DFT results

Formula & Space group & System & Method & Remark & Result \\
\hline
Co1 Ge1 Ir1 Ti1 & I$\bar{4}$m2 & - & DFT-HSE06 & without LO-TO splitting & maximum zone-center phonon frequency (no LO-TO splitting) 301 cm^-1 \\
C3 S1 Se2 Y6 & C2/m & at 4.5 gigapascals & vdW-DF3-opt1 & - & volume per atom 19 Å3/atom \\